Computed values

Calculations on PdRuO₄ (palladium ruthenium oxide) (P2₁/c) with r2SCAN yield a shear modulus G of 99.6 GPa, a Young's modulus of elasticity of 260 GPa, a Poisson's ratio ν of 0.30, a ρ of 7.09 g/cm^3, a bulk modulus of elasticity of 213 GPa and a universal anisotropy index A^U of 2.2.

With r2SCAN, we obtain for DyIrGe (dysprosium iridium germanide) (Pnma) a shear modulus G of 70.3 GPa, a Young's modulus of elasticity of 182 GPa, a Poisson's ratio ν of 0.29, a ρ of 12.8 g/cm^3, a bulk modulus of elasticity of 147 GPa and a universal anisotropy index A^U of 0.36.

With r2SCAN, we obtain for the Ca-Y-Mg compound CaYMg₄ (F-43m) a shear modulus G of 24.7 GPa, a Young's modulus of elasticity of 60.9 GPa, a Poisson's ratio ν of 0.23, a ρ of 2.32 g/cm^3, a bulk modulus of elasticity of 38.1 GPa and a universal anisotropy index A^U of 0.43.

With r2SCAN, we obtain for BeAlB (F-43m) a shear modulus G of 142 GPa, a Young's modulus of elasticity of 322 GPa, a Poisson's ratio ν of 0.13, a ρ of 2.56 g/cm^3, a bulk modulus of elasticity of 146 GPa and a universal anisotropy index A^U of 0.24.

With r²SCAN+rVV10, we obtain for KAuSe (Cmcm) a shear modulus G of 9.1 GPa, a Young's modulus of elasticity of 23.7 GPa, a Poisson's ratio ν of 0.30, a ρ of 6.11 g/cm^3, a bulk modulus of elasticity of 19.1 GPa and a universal anisotropy index A^U of 3.4.

With r2SCAN, we obtain for L12 Mn₃Rh (Pm-3m) a shear modulus G of 78.3 GPa, a Young's modulus of elasticity of 195 GPa, a Poisson's ratio ν of 0.24, a ρ of 7.91 g/cm^3, a bulk modulus of elasticity of 127 GPa and a universal anisotropy index A^U of 1.1.

Calculations on NiAuAs4 (P21/c) with r2SCAN yield a shear modulus G of 59.7 GPa, a Young's modulus of elasticity of 152 GPa, a Poisson's ratio ν of 0.28, a ρ of 8.58 g/cm^3, a bulk modulus of elasticity of 113 GPa and a universal anisotropy index A^U of 0.47.

Calculations on the Rh-Ag-In compound Rh₄AgIn₅ (P4/mmm) with r2SCAN yield a shear modulus G of 39.7 GPa, a Young's modulus of elasticity of 109 GPa, a Poisson's ratio ν of 0.37, a ρ of 10.6 g/cm^3, a bulk modulus of elasticity of 135 GPa and a universal anisotropy index A^U of 2.0.

With r2SCAN, we obtain for Ru2ZrGa (Fm-3m) a shear modulus G of 78.6 GPa, a Young's modulus of elasticity of 209 GPa, a Poisson's ratio ν of 0.33, a ρ of 9.83 g/cm^3, a bulk modulus of elasticity of 205 GPa and a universal anisotropy index A^U of 0.01.

With r²SCAN+rVV10, we obtain for BaAgTaS₄ (barium silver tantalum sulfide) (P2₁/m) a shear modulus G of 13.6 GPa, a Young's modulus of elasticity of 35.5 GPa, a Poisson's ratio ν of 0.31, a ρ of 5.14 g/cm^3, a bulk modulus of elasticity of 26.3 GPa and a universal anisotropy index A^U of 2.5.

Calculations on the Mn-Ni-Pt compound Mn₂Ni₃Pt₂ (C2/m) with r2SCAN yield a shear modulus G of 79.5 GPa, a Young's modulus of elasticity of 208 GPa, a Poisson's ratio ν of 0.31, a ρ of 12.4 g/cm^3, a bulk modulus of elasticity of 179 GPa and a universal anisotropy index A^U of 0.89.

Calculations on CaY₂Zr₃N₆ (calcium yttrium zirconium nitride) (C2/m) with r2SCAN yield a shear modulus G of 151 GPa, a Young's modulus of elasticity of 363 GPa, a Poisson's ratio ν of 0.20, a ρ of 6.06 g/cm^3, a bulk modulus of elasticity of 204 GPa and a universal anisotropy index A^U of 0.02.

Calculations on TlYGeCl₆ (P312) with r²SCAN+rVV10 yield a shear modulus G of 4.9 GPa, a Young's modulus of elasticity of 13.7 GPa, a Poisson's ratio ν of 0.38, a ρ of 3.51 g/cm^3, a bulk modulus of elasticity of 16.5 GPa and a universal anisotropy index A^U of 4.4.

With r²SCAN+rVV10, we obtain for YPTeSe₃ (P-1) a shear modulus G of 10.5 GPa, a Young's modulus of elasticity of 27.8 GPa, a Poisson's ratio ν of 0.32, a ρ of 4.86 g/cm^3, a bulk modulus of elasticity of 23.2 GPa and a universal anisotropy index A^U of 3.9.

Calculations on NiIr₂InB (nickel iridium indium boride) (P4/mmm) with r2SCAN yield a shear modulus G of 81.2 GPa, a Young's modulus of elasticity of 218 GPa, a Poisson's ratio ν of 0.34, a ρ of 14.1 g/cm^3, a bulk modulus of elasticity of 227 GPa and a universal anisotropy index A^U of 1.6.

Calculations on ThSiSe (I4/mmm) with r2SCAN yield a shear modulus G of 59.0 GPa, a Young's modulus of elasticity of 147 GPa, a Poisson's ratio ν of 0.24, a ρ of 7.92 g/cm^3, a bulk modulus of elasticity of 95.2 GPa and a universal anisotropy index A^U of 0.14. In the lab, ThSiSe (tetragonal, P4/nmm) shows a density of 7.99 g/cm³ (X-ray density).

Calculations on Heusler Co₂FeGe with r2SCAN yield a shear modulus G of 103 GPa, a Young's modulus of elasticity of 265 GPa, a Poisson's ratio ν of 0.29, a ρ of 8.82 g/cm^3, a bulk modulus of elasticity of 212 GPa and a universal anisotropy index A^U of 0.63.

Calculations on CoMnTe₂ (cobalt manganese telluride) (P-4m2) with r²SCAN+rVV10 yield a shear modulus G of 16.2 GPa, a Young's modulus of elasticity of 38.5 GPa, a Poisson's ratio ν of 0.19, a ρ of 6.04 g/cm^3, a bulk modulus of elasticity of 20.0 GPa and a universal anisotropy index A^U of 0.43.

With r2SCAN, we obtain for Na₂Si₂S₅ (Cmcm) a shear modulus G of 6.2 GPa, a Young's modulus of elasticity of 17.0 GPa, a Poisson's ratio ν of 0.36, a ρ of 2.06 g/cm^3, a bulk modulus of elasticity of 20.9 GPa and a universal anisotropy index A^U of 1.6. Measurements on Na2Si2S5 (orthorhombic) find a density of 2.09 g/cm³ (experimental density).

Calculations on Ba3Zn2As2P2 (C2/m) with r²SCAN+rVV10 yield a shear modulus G of 30.4 GPa, a Young's modulus of elasticity of 75.5 GPa, a Poisson's ratio ν of 0.24, a ρ of 5.23 g/cm^3, a bulk modulus of elasticity of 48.5 GPa and a universal anisotropy index A^U of 0.33.

Calculations on C₁₂H₁₀BiI₃N₂ (P-1) with r²SCAN+rVV10 yield a shear modulus G of 8.1 GPa, a Young's modulus of elasticity of 20.9 GPa, a Poisson's ratio ν of 0.29, a ρ of 3.08 g/cm^3, a bulk modulus of elasticity of 10.9 GPa and a universal anisotropy index A^U of 13.

Calculations on the La-Mg-Pt compound LaMg₅Pt₂ (Immm) with r2SCAN yield a shear modulus G of 27.1 GPa, a Young's modulus of elasticity of 71.4 GPa, a Poisson's ratio ν of 0.32, a ρ of 6.20 g/cm^3, a bulk modulus of elasticity of 65.8 GPa and a universal anisotropy index A^U of 0.67.

With r²SCAN+rVV10, we obtain for SrLaCuSe₃ (strontium lanthanum copper selenide) (Cmcm) a shear modulus G of 13.7 GPa, a Young's modulus of elasticity of 37.6 GPa, a Poisson's ratio ν of 0.37, a ρ of 5.59 g/cm^3, a bulk modulus of elasticity of 48.1 GPa and a universal anisotropy index A^U of 48.

With r2SCAN, we obtain for half-Heusler MgAuSn a shear modulus G of 30.2 GPa, a Young's modulus of elasticity of 80.3 GPa, a Poisson's ratio ν of 0.33, a ρ of 8.46 g/cm^3, a bulk modulus of elasticity of 79.5 GPa and a universal anisotropy index A^U of 0.13.